compound	symmetry	system	theory	remark	calculated electronic band gap [eV]
trigonal Ba3SrTa2O9 (barium strontium tantalum oxide)	P-3m1	(0001) plane strained biaxially by -2%	MS2	-	3.69
rhombohedral Li4AgCl5 (lithium silver chloride)	R3m	-	GW (G₀W₀@PBEsol)	-	4.91
hexagonal RuZn2Ge (ruthenium zinc germanide)	P6_3/mmc	-	r²SCAN+rVV10	-	0.00
trigonal WZrS2Se2	P3m1	(0001) plane strained biaxially by +0.8%	r²SCAN+rVV10	-	0.00
InGa2BP4	R3m	-	DFT-HSE06	-	0.81
monoclinic CdSnSiO5	C2/c	ε = -2.4% along [001], all other strain components zero	DFT-PBEsol	-	2.48
tetragonal intermetallic IrCu	I4_1/amd	with the lattice vectors of IrRh	DFT-HSE06	-	0.00
tetragonal Cs2ScCl5 (cesium scandium chloride)	P4/mmm	-	DFT-HSE06	-	5.06
monoclinic ordered Y2Si1.5Ge0.5O7	Pm	-	r²SCAN+rVV10	-	5.26
trigonal InGaAlP3 (indium gallium aluminum phosphide)	P3m1	-	SCAN+rVV10	-	1.46
tetragonal intermetallic YAuInGa4	P4/mmm	-	MS2	-	0.00
hexagonal intermetallic TiAgAl	P6_3/mmc	with the lattice vectors of TiPdAl	DFT-r2SCAN	-	0.00
rhombohedral ordered AlP0.5Sb0.5	R3m	(10-10) plane strained biaxially by -3%	DFT-PBEsol	doubtful: the gap is so narrow that the bands may be crossed or inverted	0.02
tetragonal intermetallic CaSc2Au3	P4/mmm	with the lattice vectors of CaY2Au3	rSCAN	-	0.00
Mg4IrPdIn2	P-6m2	on the lattice of Mg4IrNiIn2	SG4	-	0.00
hexagonal Ti4AlSiC2	P-6m2	-	DFT-HSE06	-	0.00